First-principles data

- ordered YAs<sub>0.25</sub>Sb<sub>0.75</sub> (Cmmm, no. 65): rev-vdW-DF2 D(E) averaged from about 0.4 eV below to about 0.4 eV above E<sub>F</sub> 0.164 states/eV per atom